DFT results

- hafnon (hafnium orthosilicate), Y_Hf-B_Si associate, charge 0, Cs symmetry: PBEsol at r2SCAN's lattice interatomic distance d_B–O from the defect B, averaged over 2 adjacent O atoms 1.384 Å
- B1 magnesia, F_O-B_Mg associate, charge 0, Cs symmetry: PBEsol at r2SCAN's lattice interatomic distance d_B–O from the defect B, averaged over 2 adjacent O atoms 1.466 Å, minimum F-Mg bond distance at the defect site 1.857 Å